LDA gives a neutral Li interstitial (Li_i) in ordered Sn0.4Ge0.6 (No. 12) (Ge-rich environment, 30 atoms per supercell) (remark: doubtful: it includes the strain energy of another functional's geometry) a defect formation enthalpy ΔHf of -0.19 eV.
r²SCAN gives a neutral He interstitial in K2PdTe2 (C2/m) (35-atom cell) a maximum host-atom displacement Δr_max of 0.199 Å.
HSE predicts that rock-salt InSe (Fm-3m) has a mean density of states in a window of roughly ±0.4 eV centred on EF of 0.407 states/eV per atom.
HSE gives an Al substitutional on Si (Al_Si) (site 2 of 4) in TaW4Ge2Si8 (No. 139) (12.5% Al substitution) a mean density of states in a window of roughly ±0.4 eV centred on EF of 0.190 states/eV per atom.
r²SCAN predicts that a (1 1 0)-oriented Fr2Se3 surface (No. 36) (13.0 Å slab) has an ionization energy of 3.80 eV.
r²SCAN gives an Al substitutional on Ge (Al_Ge) in Ba2GeP2 (No. 14) (sublattice concentration 1/8) a net spin magnetic moment per cell of 1 Bohr magnetons and a maximum local spin moment of 0.086 Bohr magnetons.
r²SCAN gives Pb3Sc4O9 (No. 166) a formation energy from the elements of -2.78 eV/atom.
vdW-DF2 gives a Zn substitutional on Co (Zn_Co) in Co2HfSi2 (No. 139) (sublattice concentration 1/10) a mean density of states in a window of roughly ±0.4 eV centred on EF of 0.637 states/eV per atom.
optB86b-vdW gives LaAu4 (No. 139) a mean density of states in a window of roughly ±0.2 eV centred on EF of 0.357 states/eV per atom.
HSE03+SOC gives a sheet of GeTe (P3m1) (3 layers) a computed Eg^dir of 1.141 eV.
GGA-PBEsol gives As substituting for Sn in La9AlSn2 (P4/mmm) (1 in 4) a substitution energy of -0.27 eV.
HSE03 predicts that the (11-20) surface of Ru2PtNiAl4 (R-3m) (8.4 Å film) (remark: doubtful: it includes the strain energy of another functional's geometry) has a specific surface energy of 2.01 J/m².
GGA-PBEsol predicts that a (1 1 0)-oriented Au2GaSb surface (No. 122) (11.2 Å slab) has an average nearest-neighbor distance ⟨dNN⟩ of 2.594 Å, a separation of the film's two opposite outermost atomic planes of 10.72 Å and a minimum distance between any two atoms of 2.477 Å.
rVV10 gives TaSiTe (No. 129) a V/N of 21.7 Å³ per atom.
r²SCAN+SOC gives a (0 0 1)-oriented Mg2La3In4 surface (No. 12) (17.2 Å slab) (remark: doubtful: it includes the strain energy of another functional's geometry) a specific surface energy of 0.73 J/m².
r²SCAN predicts that VIr2Te4Se2 (No. 8) (remark: doubtful: a missing or small moment may come from starting with too little spin, or none) has a mixing enthalpy with respect to C2/m VIr2Te6 and C2/m VIr2Se6 of 18.11 meV atom⁻¹.
HSE predicts that ordered In0.25Ga0.75 (No. 99) has a mean density of states in a window of roughly ±0.4 eV centred on EF of 0.350 states/eV per atom.
MS-B86bl predicts that a (010)-oriented film of La3Pd3Ge (thickness t ≈ 9 Å (ordered-cell indices), Lu substitution at the outermost La sites) has an electron work function of 3.31 eV.
LDA predicts that the (10-10) surface of Sc2Te3 (R-3) (8.1 Å film) (remark: doubtful: it includes the strain energy of another functional's geometry) has a specific surface energy of 0.63 J/m².
GGA-PBEsol predicts that the (10-11) surface of Ir3Cu2 (R-3m) (9.2 Å film) has a mean density of states in a window of roughly ±0.2 eV centred on EF of 1.143 states/eV per atom.
GGA-PBEsol predicts that a neutral Ni vacancy (V_Ni) (12-fold site) in TiNi12 (No. 139) (supercell size: 26 atoms) has a mean density of states in a window of roughly ±0.4 eV centred on EF of 1.592 states/eV per atom, a DOS spin polarization near EF of -40.57 %, a net spin magnetic moment per cell of 8.736 Bohr magnetons and a maximum local spin moment of 0.574 Bohr magnetons.
GGA-PBEsol gives neutral antisite Ir on the vanadium sublattice (Ir_V) (site 2 of 5) in V14MoIr (No. 123) (supercell size: 32 atoms, reference: pure elements) a defect formation enthalpy ΔHf of -1.83 eV.
r²SCAN predicts that beta-Co2As2O7 (C2/m) (remark: doubtful) has an average electron effective mass of 7.99 m0.
PET-OMat-S (machine-learned potential) predicts that a neutral Pt vacancy (V_Pt) (next to 4 Fe and 8 Ni) in Fe3Pt4Ni5 (No. 115) (supercell size: 48 atoms, reference: pure elements) has a defect formation enthalpy ΔHf of 2.35 eV.
r²SCAN gives a Zn substitutional on Cu (Zn_Cu) in ScCu4In (No. 216) (sublattice concentration 1/16) a lattice parameter a of 7.033 Å, an average nearest-neighbor distance at the 6-coordinate dopant site of 2.486 Å and a volumetric strain based on volume per atom of 0.782 %.
HISS gives a (001)-oriented film of WCr (roughly 12 Å in thickness, outermost W sites occupied by Ta) a mean density of states in a window of roughly ±0.2 eV centred on EF of 0.581 states/eV per atom.
HISS gives Hf substituting for Nb in NbMo3 (P4/mmm) (1 in 8) a mean density of states in a window of roughly ±0.4 eV centred on EF of 0.396 states/eV per atom.
r²SCAN+SOC predicts that a (1 0 0)-oriented ordered In0.4Al0.6P0.4As0.6 surface (No. 5) (4.5 Å slab) (remark: doubtful: it includes the strain energy of another functional's geometry) has a specific surface energy of 1.22 J/m².
HSE gives a (1 0 1)-oriented AgAlSe2 surface (No. 84) (8.6 Å slab) an ionization energy of 6.45 eV.
PBEsol+DMFT gives C38-type MnAlGe a maximum long-time d-shell magnetic moment in the paramagnetic phase of 2.130 Bohr magnetons and a largest instantaneous d-shell moment m_inst of 2.696 Bohr magnetons.
r²SCAN gives LaLu7Si8O28 (No. 1) a ρ_calc of 6.438 g cm⁻³, an average nearest-neighbor distance ⟨dNN⟩ of 1.731 Å, a lattice parameter a of 6.597 Å, a length of lattice vector b of 6.617 Å, a length of lattice vector c of 12.03 Å and an average distance from Lu to its 7 nearest neighbors of 2.299 Å.
GGA-PBEsol gives ordered KInAs0.5P0.5 (No. 2) (remark: doubtful: it relaxed to a cell whose proportions differ from the given one's by over 8%) a V/N of 29.4 Å³ per atom.